First-principles data

r2SCAN molecular dynamics run on bare α-Al2O3(0001) treated so that O is replaced by 2 Cl (2.9 per nm²), recoil ejection of Cl from the surface, single recoil event of 7.816 eV, Cl knocked outward at 0° to the surface normal, starting 0.24 Å below the highest atom, 2 Cl-Al bonds to the substrate, 1.37 nm² supercell at 0 K (remark: the fragment may still share charge with the slab where its flight was stopped) finished: outward z-displacement of Cl at time 82.37 fs = 3.55 angstrom
r2SCAN molecular dynamics run on initially adsorbate-free Cu(110) slab with Cl added at an areal density of 11.2 nm⁻², recoil ejection of Cl from the surface, 4.817 eV Cl recoil perpendicular to and away from the surface, outermost site, 2 Cl–Cu surface bonds, cell area 0.72 nm², 0 K, one run finished: outward z-displacement of Cl at time 10.17 fs = 0.51 angstrom, outward z-displacement of Cl at time 21.81 fs = 1.04 angstrom, outward z-displacement of Cl at time 34.98 fs = 1.57 angstrom, outward z-displacement of Cl at time 49.89 fs = 2.08 angstrom, outward z-displacement of Cl at time 66.52 fs = 2.58 angstrom, outward z-displacement of Cl at time 84.66 fs = 3.06 angstrom